Benchmark for W3Fe3N (Fd-3m)

### Net moment
| source | value | notes |
|---|---|---|
| r2SCAN | 1.149 μB/atom | calculated |
| expt. | 0.326 μB | saturation moment per atom, eta-6 carbide type, polycrystal, 5 K, SQUID magnetometry |